- Sr4Rh2TiO9 (P321, no. 150): HSE06 calculated band gap 3.82 eV
- Bi2CuPdO6 (P21/c, no. 14): r²SCAN me* at 3° from a 0.66 m_0, electron effective mass along [010] 2.2 m_0, effective electron mass at 3° to the ab-plane normal 12 m_0
- Rb2Sn2O3 (R-3m): r²SCAN elastic constant C11 90.4 GPa, elastic constant C12 23.8 GPa, elastic constant C13 5.1 GPa, elastic constant C33 42.4 GPa, elastic constant C44 13.9 GPa, elastic constant C14 0.7 GPa
- ScTiGe (P4/nmm, no. 129): r²SCAN ΔHf -0.80 eV per atom
- Ta2O5 (Pmma, no. 51): r²SCAN energy separation between the two highest valence bands 0.18 eV
- MnPd4Pt (Cmmm, no. 65): r²SCAN real part of the dielectric function at 633 nm -11, ε2 at 633 nm 21
- Mg3Pd2Ga (P4/mmm): r²SCAN real part of the dielectric function at 633 nm -16, ε2 at 633 nm 18
- CaTeO3·H2O (P21/c, no. 14): r2SCAN+rVV10 mean atoms-in-molecules (AIM) charge on Ca 1.65 e, mean atoms-in-molecules (AIM) charge on H 0.63 e, mean atoms-in-molecules (AIM) charge on Te 2.30 e, mean atoms-in-molecules (AIM) charge on O -1.30 e
- Nb3V4W2 (P-3m1, no. 164): r²SCAN Vzz(W) 3.24 ×10²¹ V/m², (Vxx − Vyy)/Vzz at the W site 0.10
- C13H16BF2NO3 (P1, no. 1): r2SCAN+rVV10 shifted to the HSE06 gap direct absorption edge (α = 1 μm⁻¹) 3.18 eV, calculated onset–gap separation (E_onset − E_gap) 0.00 eV, direct absorption edge (α = 10 μm⁻¹) 3.38 eV, α_dir(589 nm) 0.00 per μm, ideal solar cell efficiency η (thickness L = 0.5 μm, direct absorption) 2.9 %
- SrPd4AlSn2 (R-3m, no. 166): r²SCAN imaginary part of the interband dielectric function at 3 eV 6.4, imaginary part of the interband dielectric function at 5 eV 5.3
- Ca2SnSbN (P4/mmm, no. 123): r²SCAN mean atoms-in-molecules (AIM) charge on Ca 1.42 e, mean atoms-in-molecules (AIM) charge on Sn 0.34 e, mean atoms-in-molecules (AIM) charge on Sb -1.46 e, mean atoms-in-molecules (AIM) charge on N -1.73 e